First-principles data

Formula; Case; Theory; Remark; Result
a-SiO2, 1.4 free OH per square nanometre; ligand transfer O* + CCl4 → O-CCl3* + Cl*, which hands Cl to a top Si atom (originally bonded to 4 O), 1.45 nm² cell; r2SCAN+rVV10; "not checked against measurements; one patch of a glass that a learned potential made; the saddle may be that of another motion; the site is in a strained three-membered ring; the surface is metastable, as it has a lower form"; "activation energy E_a, referenced to the adsorbed state 2.21 eV; transition-state energy relative to the separated reactants 1.65 eV; reverse activation energy 3.40 eV; overall activation energy, taken as the largest climb from any state to a later one 2.21 eV"
otherwise clean Si(001)-2×1 under +1.5% in-plane strain; reaction Cl* + H* → HCl(g) (recombinative desorption) at neighbouring atoms of two dimers in one row (Si-Cl and Si-H), 2.44 nm² cell; RPBE//r2SCAN+rVV10; "r2SCAN+rVV10 missed its lab check on barriers; no saddle was found"; activation energy 2.12 eV